crystal	space group	system	functional	remark	result
K4BaSi3O9	Ama2	-	HSE	-	clamped-ion dielectric permittivity ε(∞) 2.50; optical refractive index 1.58; Δn 0.004; normal-incidence reflectivity from ε∞ 0.051; electronic polarizability 21.6 Å³ per formula unit
YAl7N8	Cm	electrons as charge carriers	r²SCAN + spin-orbit coupling	-	Seebeck coefficient at 600 K and a carrier concentration of 1e+18 cm⁻³ -429 μV K⁻¹; Seebeck coefficient at 600 K and a carrier concentration of 1e+19 cm⁻³ -236 μV K⁻¹; Seebeck coefficient at 600 K and a carrier concentration of 1e+20 cm⁻³ -83 μV K⁻¹
Ni2HfGeO6	R3	-	r²SCAN+U	without LO-TO splitting	highest phonon wavenumber at q = 0 (without LO–TO splitting) 756 cm^-1
Ba3NF3	P21/m	-	r²SCAN	-	strongest IR peak position 121 cm^-1; highest infrared intensity among the vibrational modes 966 km/mol; total intensity of the IR-active modes 3579 km/mol; maximum polar-mode LO frequency ωLO 421 cm^-1